According to LDA, ordered Si0.5Ge0.375Sn0.125 (No. 156) has a density of states within about 0.4 eV of the Fermi level of 0.090 states/eV per atom.
According to r2SCAN, the Ni_As^{×} defect in niccolite (NiAs) (periodic cell with 32 atoms) has a density of states within about 0.4 eV of the Fermi level of 0.615 states/eV per atom.